Calculated properties

[revPBE] LaHg2 in P6/mmm, no. 191, biaxially strained by -1% in the (0001) plane: DOS within ~0.2 eV of EF = 0.800 states/eV per atom, average Fermi velocity = 4.803 10⁵ m/s
[PBE0@PBE] cubic perovskite SrSnO3, under uniaxial strain of -1% in the [111] direction: theoretical band gap = 3.41 eV; vs expt.: unstrained SrSnO3 (perovskite, Pnma): optical gap 4.06 eV
[HSE06@PBE] LiOH in P4/nmm, no. 129, under uniaxial strain of +1.5% in the [100] direction, other dimensions fixed: theoretical Eg (direct) = 6.081 eV
[PBEsol] Na4SnO3 in Cc, no. 9, biaxially strained by -0.8% in the (100) plane: atomic volume = 16.5 Å³/atom